First-principles data

compound & space group & theory & C11 [GPa] & C12 [GPa] & C13 [GPa] & C22 [GPa] & C23 [GPa] & C33 [GPa] \\
\hline
Y6GeAs2Se3 & C2/m & r²SCAN & 173 & 27.7 & 31.2 & 147 & 63.9 & 139 \\